Calculations on cubic GaNbO4 (F-43m, cubic) with r²SCAN+D3(BJ) yield a static relative permittivity of 4.1.
Calculations on tetragonal LiZn2ScO4 (I-42m, tetragonal) (in the LiZn2AlO4 lattice) with r²SCAN+D3(BJ) yield a static relative permittivity of 7.1.
Experiment gives unstrained LaLuO3 (perovskite, Pnma) a static permittivity of 22 (single crystal). Calculations on orthorhombic LaLuO3 (ε_[100] = +2%, uniaxial) with PBEsol yield a static relative permittivity of 35.5.
Calculations on triclinic Sr2Ga2Al2Te5S3 (P1, triclinic) with r2SCAN yield a static relative permittivity of 10.5.
With r²SCAN+D4, we obtain for rhombohedral ThOHI (R-3m, rhombohedral) a static relative permittivity of 11.1.
Calculations on Sn2CN4 (Aea2) with PBEsol yield a static relative permittivity of 11.2.
Calculations on Zn6SSe2Te3 (Pm) with PBEsol (remark: doubtful) yield a static relative permittivity of 11.1.
Calculations on monoclinic LuScSi2O7 (C2, monoclinic) with r2SCAN yield a static relative permittivity of 9.3.
With r2SCAN, we obtain for cubic Ca4PoTe3 (Pm-3m, cubic) a static relative permittivity of 11.9.
Calculations on LaLuCu2O2Se2 (P4mm) with PBEsol (remark: doubtful) yield a static relative permittivity of 21.2.
With PBEsol, we obtain for Li3InAl2Se6 (I-4) a static relative permittivity of 8.0.
Calculations on tetragonal ScNbO4 (I4_1/a, tetragonal) with r2SCAN yield a static relative permittivity of 32.8.